First-principles data

rVV10 run on Au2BrI (space group P4_2cm, #101), 2D form, 1-layer-thick film finished: average electron effective mass = 1.35 m_0
r²SCAN+D3(BJ) run on YHBrI (space group P-3m1, #164) (remark: doubtful: differences from other cells or methods may come from unequal k-meshes, smearings or other settings) finished: average electron effective mass = 0.95 m_0
PBEsol run on Zn12SbAs7O24 (space group P1) finished: average electron effective mass = 2.48 m_0
PBEsol run on ZnMgCd2Y4As4O4 (space group I-42m, #121) finished: average electron effective mass = 1.02 m_0
LMBJ run on SnSrBaGeN4 (space group I-4, #82) finished: average electron effective mass = 0.37 m_0
rev-vdW-DF2 run on Al2CuSe3I (space group Cm, #8) finished: average electron effective mass = 0.17 m_0
r²SCAN+rVV10 run on HfSn2F8 (space group C2/m, #12) (remark: doubtful) finished: average electron effective mass = 1.04 m_0
r²SCAN+D3(BJ) run on SnZrTe4 (space group Cmc2_1, #36) finished: average electron effective mass = 0.37 m_0
rVV10 run on SnZr2Hf2S10 (space group C2/m, #12), 2D form, 2-layer-thick film finished: average electron effective mass = 0.47 m_0
TM run on Tl4ZrSe4 (space group C2/m) (remark: doubtful) finished: average electron effective mass = 0.59 m_0
vdW-DF3-opt2 run on ZnLiKTe2 (space group I-4m2, #119) finished: average electron effective mass = 0.16 m_0
LDA run on InGaAl4P6 (space group P1) (remark: doubtful) finished: average electron effective mass = 0.33 m_0
HSE06 run on Ca2Cs4Cl4IBr3 (space group Amm2, #38) finished: average electron effective mass = 0.38 m_0
mBEEF run on Ba2AsH (space group P4/nmm, #129) finished: average electron effective mass = 0.34 m_0
HSE06 run on Ca3MgF8 (space group Pm-3m) finished: average electron effective mass = 0.58 m_0
r2SCAN run on Al4GaN5 (space group I4/m, #87) finished: average electron effective mass = 0.47 m_0
mBEEF run on Al4RbK3As4O2 (space group P1, #1) finished: average electron effective mass = 0.34 m_0
r2SCAN run on In2RbCsO2 (space group Cm, #8) finished: average electron effective mass = 0.46 m_0
r²SCAN+D3(BJ) run on HfTeHI (space group R3m, #160), 2D form, 1-layer-thick film finished: average electron effective mass = 1.17 m_0
TM run on RbMgRhCl6 (space group P312) (remark: doubtful) finished: average electron effective mass = 5.80 m_0
WC run on NbTaCd2O7 (space group Cm, #8) finished: average electron effective mass = 0.72 m_0
r²SCAN+rVV10 run on GaYI4 (space group C2/m, #12), 2D form, 1-layer-thick film (remark: doubtful) finished: average electron effective mass = 0.69 m_0
r²SCAN+D3(BJ)-ATM run on Nb2BaO6 (space group Pbam, #55) finished: average electron effective mass = 1.07 m_0
LAK run on Ca3PBr3 (space group Pm-3m, #221) finished: average electron effective mass = 0.45 m_0